DFT results

Task: estimate the r2SCAN result for Fe3Co [P4/mmm].
Answer: incompressibility 198 GPa

Task: estimate the r2SCAN+rVV10 result for CsPb2F6 [Fm-3m].
Answer: incompressibility 57 GPa

Q: What does PBEsol give for Zn4Zr3TiN8 [P3m1]?
A: The incompressibility is 191 GPa.

When LiF (Fm-3m) is measured, the bulk modulus is 67.1 GPa.
Q: What does r2SCAN give for LiF [P63/mmc]?
A: The incompressibility is 63 GPa.